Computed values

HSE06 (on a learned potential's structures, which DFT didn't relax again where its forces were small, with any size correction from that potential's own relaxations, and in HSE06's lattice) run on Co2RaF6 (Fm-3m), ion: F, by: vacancy, directions: 3 (remark: here with no correction for the supercell's size) finished: V_F diffusion barrier E_mig for transport in all three directions at the HSE06 level = 0.45 eV